When CaMgSb [I4/mmm] (-1% uniaxial strain along [001]) is calculated with r2SCAN, the average lateral strain is 0.139 %.
When LiLaSe2 [R-3m] is calculated with r2SCAN, the incompressibility is 39 GPa.
We ran DD-r2SCANH on Mg2YSbO6 [R3] and found that its theoretical minimum direct band gap is 6.865 eV.
We ran SevenNet-l3i5 (machine-learned potential) on IrCo4Ni3 [C2/m] and found that its softest optical mode frequency at q = 0 (negative if unstable) is 77.92 cm^-1.
When Ca2Au3P [R-3m] is calculated with PBEsol, the density of states within about 0.2 eV of the Fermi energy is 0.436 states/eV per atom.
When CsHgInCl6 [P312] is calculated with PET-OMat-S (machine-learned potential), the volume is 35.8 Å³/atom.
When Ta3Ir4Ti [P4/mmm] is calculated with MACE-MPA-0 (machine-learned potential) (remark: without LO-TO splitting), the top zone-centre optical mode is 248 cm^-1.
We ran HSE06 on TaSi7C8 [P3m1] and found that its density of states within about 0.4 eV of the Fermi energy is 0.089 states/eV per atom.
We ran r2SCANh on Na2HF [P4/mmm] and found that its absorption edge at α = 10 μm⁻¹ is 6.421 eV, its 589 nm reflectivity is 3.566 %, its n(589 nm) is 1.466, its k (589 nm) is 0.000, its n(193 nm) is 2.059 and its k (193 nm) is 0.146.
When Si2H2Cl4 [P21/c] is calculated with r2SCAN+rVV10, the heat of formation is -0.91 eV per atom.
When Cd3S2Te [Cm] (+3% biaxial strain in the (001) plane) is calculated with HSE06, the volume is 29.6 Å³/atom.
We ran LDA on Mo3Hg [Pm-3n] and found that its volume is 15.8 Å³/atom.
We ran SevenNet-0 (machine-learned potential) on SrO6Br2 [C2/c] (remark: without LO-TO splitting) and found that its top zone-centre optical mode is 768 cm^-1.
We ran PET-OMat-S (machine-learned potential) on Ba4SbAsBr2 [I-4m2] and found that its incompressibility is 22 GPa.
When In3AlNP3 [P3m1] is calculated with PBEsol, the volume is 21.5 Å³/atom.
When Zr2Pt2GaAl [P-6m2] (+6.75% shear strain between [1-100] and [0001]) is calculated with r2SCAN, the average nearest-neighbour interatomic distance is 2.683 Å and the longest Zr–X distance (X = first-shell neighbor) is 3.073 Å.
When β-Li3TaO4 [C2/c] (+1% uniaxial strain along [001]) is calculated with r2SCAN (remark: doubtful), the hole effective mass (harmonic mean over directions) is 1.943 mₑ.
We ran PBEsol on PdCr2Te4 [C2/m] (on the lattice of PdTi2Te4) and found that its magnetic moment is 0.77 μB per atom.
When Hf5Os4Co [P4/mmm] (+3% biaxial strain in the (001) plane, other dimensions held) is calculated with HSEsol (remark: doubtful), the density of states within about 0.2 eV of the Fermi energy is 0.195 states/eV per atom.
When In4Te2SeS [R3m] (+1.5% biaxial strain in the (0001) plane) is calculated with LDA, the volume is 30.6 Å³/atom.
We ran r2SCANh on CsInVCl6 [P312] (spins parallel) and found that its magnetic moment is 0.33 μB per atom.
We ran r2SCAN on SrAgTeBr [P4/nmm] and found that its heat of formation is -1.43 eV per atom.
We ran rev-vdW-DF2 on Sn4GeSSe9 [Cm] and found that its heat of formation is -0.30 eV per atom.
When C2H8MnN2O4Te2 [P21/c] (at 8 GPa) is calculated with HSE06, the maximum local spin moment is 4.546 μ_B.